Calculated properties

Q: What does DFT-PBEsol give for VAl2Mo2C5 (R3m)?
A: The enthalpy of formation is 0.05 eV/atom.

Task: estimate the DFT-PBEsol result for In2Ga4PSb5 (Cm).
Answer: enthalpy of formation -0.12 eV/atom

Task: estimate the OFR2 result for TaW7 (I4/mmm) (remark: doubtful: it includes the strain energy of another functional's geometry).
Answer: enthalpy of formation -0.05 eV/atom

Q: What does DFT-PBEsol give for Ga3NBi2 (P4/mmm)?
A: The enthalpy of formation is 0.46 eV/atom.

Task: estimate the hybrid DFT (HSE06) result for NbRu5CoAl5 (I-4m2) (remark: doubtful: it includes the strain energy of another functional's geometry).
Answer: enthalpy of formation -0.81 eV/atom

Q: What does DFT (r2SCAN) give for Hg3Zn2S5 (Cm)?
A: The enthalpy of formation is -0.49 eV/atom.

Q: What does SCAN+rVV10 give for Nb2MoO8 (C2/m) (remark: doubtful: it includes the strain energy of another functional's geometry)?
A: The enthalpy of formation is -2.64 eV/atom.

Q: What does SevenNet-l3i5+D3(BJ) (machine-learned potential) give for YTaN2O (P4mm)?
A: The enthalpy of formation is -1.89 eV/atom.

Q: What does hybrid DFT (HSE06) give for PtAuPb2 (P-3m1) (remark: doubtful: it includes the strain energy of another functional's geometry)?
A: The enthalpy of formation is -0.20 eV/atom.

Q: What does r²SCAN-L give for NaFeP (P4/nmm)?
A: The enthalpy of formation is -0.48 eV/atom.

Task: estimate the MACE-MPA-0 (machine-learned potential) result for CuSbS (Pmn21).
Answer: enthalpy of formation -0.11 eV/atom

Task: estimate the PET-OMat-S (machine-learned potential) result for Mn7Sn (Fm-3m).
Answer: enthalpy of formation 0.14 eV/atom

Task: estimate the MACE-MPA-0 (machine-learned potential) result for IrCo5 (P-62m).
Answer: enthalpy of formation 0.01 eV/atom

Task: estimate the hybrid DFT (HSE06) result for Zr4Ir4Si3Ge (Pm).
Answer: enthalpy of formation -1.24 eV/atom

Task: estimate the DFT-PBEsol result for RbSiTe2 (I4/mcm).
Answer: enthalpy of formation -0.37 eV/atom

Task: estimate the BEEF-vdW result for SrNiPdGe (P-6m2) (remark: doubtful: it includes the strain energy of another functional's geometry).
Answer: enthalpy of formation -0.49 eV/atom

Q: What does DFT-PBEsol give for Ge3Pb3C4 (R3m)?
A: The enthalpy of formation is 1.11 eV/atom.

Task: estimate the mBEEF result for MnNi5Al4 (P4/mmm) (remark: doubtful: it includes the strain energy of another functional's geometry).
Answer: enthalpy of formation -0.67 eV/atom

Task: estimate the hybrid DFT (HSE06) result for Cu2B2SSe3 (P1).
Answer: enthalpy of formation -0.29 eV/atom

Task: estimate the SCAN result for CsPH (P1).
Answer: enthalpy of formation -0.44 eV/atom

Task: estimate the r²SCAN+D3(BJ) result for SnBiTe3 (R-3).
Answer: enthalpy of formation -0.21 eV/atom

Q: What does MACE-MPA-0 (machine-learned potential) give for Mg2Hg3S4Se (Imm2)?
A: The enthalpy of formation is -0.63 eV/atom.

Q: What does hybrid DFT (HSE06) give for CaCuO2 (Pmmn)?
A: The enthalpy of formation is -1.80 eV/atom.

Task: estimate the PET-OMAD-S (machine-learned potential) result for Ba2BiCl (R-3m).
Answer: enthalpy of formation -1.54 eV/atom

Q: What does SCAN give for Cs2Ba2STe2 (C2/m) (remark: doubtful: it includes the strain energy of another functional's geometry)?
A: The enthalpy of formation is -1.63 eV/atom.

Task: estimate the optPBE-vdW result for CdVO3 (I4/mcm).
Answer: enthalpy of formation -2.00 eV/atom

Task: estimate the DFT-PBEsol result for Cr3FeS4 (I-42m) (remark: doubtful).
Answer: enthalpy of formation -0.36 eV/atom

Task: estimate the AM05 result for Ba2SrI6 (P-62m) (remark: doubtful: it includes the strain energy of another functional's geometry).
Answer: enthalpy of formation -1.83 eV/atom

Q: What does SevenNet-0+D3(BJ) (machine-learned potential) give for Ba5N4 (Cmce) (remark: doubtful: it relaxed to a cell whose proportions differ from the given one's by over 8%)?
A: The enthalpy of formation is -0.41 eV/atom.

Q: What does hybrid DFT (HSE06) give for YbCuIn2 (Cmcm) (remark: doubtful: it includes the strain energy of another functional's geometry)?
A: The enthalpy of formation is -0.36 eV/atom.

Task: estimate the DFT-PBEsol result for Pt2RuAl4 (R3m).
Answer: enthalpy of formation -0.38 eV/atom

Q: What does DFT-PBEsol give for In3AlP2Sb2 (Amm2)?
A: The enthalpy of formation is -0.12 eV/atom.